DFT results

Calculations on a neutral I vacancy in CrI3 in P-31m (24-atom cell, Cr-rich) with MACE-MPA-0 (machine-learned potential) (remark: doubtful: it includes the strain energy of another functional's geometry) yield a formation energy of 0.6 eV.
Calculations on neutral tantalum on the titanium site (Ta_Ti) in TaTiHf2N in P4/mmm, #123 (30-atom cell, from the pure elements) with PET-OMAD-S (machine-learned potential) yield a formation energy of 0.5 eV.
With mBEEF, we obtain for a neutral krypton interstitial defect (Kr_i) in Zr2S in P63/mmc, #194 (24-atom cell, S-rich) (remark: doubtful: it includes the strain energy of another functional's geometry) a formation energy of 8.1 eV.
Calculations on a neutral Al vacancy (next to 6 Al, 3 Cu and 3 Pt) in Pt2Cu3Al2 in R3m (28-atom cell, from the pure elements) with SevenNet-0 (machine-learned potential) yield a formation energy of 1.1 eV.